isolated neutral Ga–Cs diatomic system, lowest electronic state found, relative to the separated-atom limit
functional: scalar-relativistic LDA
remark: not checked against measurements
interatomic potential at 0.3 Å: 10039.3 eV
interatomic potential at 0.35 Å: 6782.9 eV
interatomic potential at 0.4 Å: 4749.4 eV
interatomic potential at 0.45 Å: 3336.4 eV
interatomic potential at 0.5 Å: 2403.9 eV
interatomic potential at 0.6 Å: 1348.0 eV